Computed values

trigonal BaLaPd<sub>2</sub>Sb<sub>2</sub> (space group P-3m1, trigonal), antimony-site bismuth, substitution level 1/8 by rMS-RPBEl (remark: doubtful) -> N(E) within ~0.4 eV of E<sub>F</sub> 0.463 states/eV per atom
Rb2AsOF5 (space group I4mm) by GGA-PBEsol -> total (electronic + ionic) dielectric constant 5.5
Mn<sub>2</sub>GeO<sub>4</sub>, (010)-oriented slab, ca. 14 Å thick, outermost manganese exchanged for magnesium by GGA-PBEsol -> vacuum work function 3.73 eV
monoclinic Hf<sub>2</sub>VS<sub>3</sub>Se<sub>3</sub> (space group Cm, monoclinic), ultrathin sheet, 2-layer by r2SCAN+D3(BJ) -> total magnetic moment per atom 0.12 μB per atom
Na2NiH4 (space group I4/mmm), neutral Li interstitial, 35-atom cell, from the pure elements by r2SCAN+rVV10 -> ΔE<sub>f</sub> 1.40 eV
rhombohedral Hf<sub>3</sub>ZrSe<sub>6</sub> (space group R-3, rhombohedral) by SG4 (remark: doubtful: it includes the strain energy of another functional's geometry) -> mixing enthalpy with respect to R-3 Hf<sub>2</sub>Se<sub>3</sub> and R-3 Zr<sub>2</sub>Se<sub>3</sub> 2.167 meV per atom
monoclinic Bi<sub>4</sub>TeSe<sub>5</sub> (space group Cm, monoclinic) by optB86b-vdW -> ΔE<sub>f</sub> -0.35 eV atom⁻¹
tetragonal MgIn<sub>2</sub>Bi (space group P4/mmm, tetragonal), neutral carbon interstitial, pure-element reservoirs, 32-atom supercell by r2SCAN+D4+SOC (remark: doubtful: it includes the strain energy of another functional's geometry) -> ΔE<sub>f</sub> 3.05 eV
orthorhombic Ba<sub>4</sub>BiI<sub>5</sub> (space group Immm, orthorhombic), neutral iodine-site vacancy (6-fold site), 30 atoms per supercell by DD-RSH-CAM -> theoretical HOMO-LUMO energy gap ΔE<sub>HL</sub> 1.174 eV, total spin magnetic moment of the cell 1 Bohr magnetons, largest single-site spin moment (m<sub>max</sub>) 0.068 Bohr magnetons
tetragonal YCu<sub>2</sub>Ga<sub>2</sub> (space group P4/nmm, tetragonal) by r²SCAN -> unit-cell edge length a 4.076 Å, unit cell dimension c 10.10 Å, ρ 7.033 g/cc, ⟨d<sub>NN</sub>⟩ 2.547 Å, minimum nearest-neighbour distance 2.370 Å
Y4CoCu3 (space group Pmm2), Ni substituting for Co, 1 in 4 by r2SCAN+rVV10 -> N(E) within ~0.4 eV of E<sub>F</sub> 0.766 states/eV per atom
TaCrGe, (10-10) film, about 12 Å thick (on the ordered crystal's own axes), with W for the outermost Ta by HISS -> theoretical band gap 0.00 eV